First-principles data

HSE06 ΔSCF on r2SCAN+rVV10 geometries run on β-Si3N4(0001) surface with 6.0 NH2 and 6.0 NH groups per nm², N atom (in C6H20N4Ta; bonded to 2 H and Ta; accepting an H bond from N) of the adsorbed product of the step N-Ta(NMe2)4* + NH3 → N-Ta(NH2)(NMe2)3* + HNMe2 (earlier: Ta(NMe2)5 binds at N-H and loses NMe2 as HNMe2), adsorbed at an areal density of 0.67/nm² (remark: its lab check passed, but had no case like this; the product may have lower forms) finished: nitrogen 1s ionisation energy referred to the adsorbate-free surface's vacuum level after calibration against a single measured line = 401.91 eV, ΔBE(N 1s) vs. the substrate peak = 1.48 eV